- monoclinic InGaO3(100) slab, 6.3 Å slab: LDA E_vac − E_VBM 7.06 eV
- rock-salt SnTe(001) slab in Fm-3m, 19.2 Å slab: PBE E_vac − E_VBM 4.13 eV
- SnSi3(100) slab in Pmn2_1, 4.0 Å thick hydrogen-passivated film: WC E_vac − E_VBM 5.01 eV
- PbCd4S5(010) slab in C2/m, 5.8 Å slab: PBEsol E_vac − E_VBM 4.74 eV
- InGaSe2 in P6_3mc, free-standing 2D crystal, 1-layer slab: HSE06@PBE (remark: doubtful) E_vac − E_VBM 6.31 eV
- KF in Fm-3m, (001) surface, 16.3 Å film: PBE E_vac − E_VBM 5.98 eV [expt.: KF (Fm-3m): ionisation energy 10.44 eV (photoelectric threshold)]
- InGaPSb(11-20) slab in R3m, 4.2 Å slab: PBEsol E_vac − E_VBM 5.22 eV
- diamond cubic Si(111) slab in Fd-3m, 12.6 Å thick hydrogen-passivated film: HSE06@PBE E_vac − E_VBM 5.10 eV